{"compound": "LaZr2Ir2(100)", "space_group": "I4/mmm, No. 139", "system": "slab thickness = 6.8 Å", "method": "BEEF-vdW", "work function φ [eV]": 3.84}
{"compound": "Ca2Pd6Sb(100)", "space_group": "C2/m, No. 12", "system": "slab thickness = 19.0 Å", "method": "rev-vdW-DF2", "work function φ [eV]": 4.00}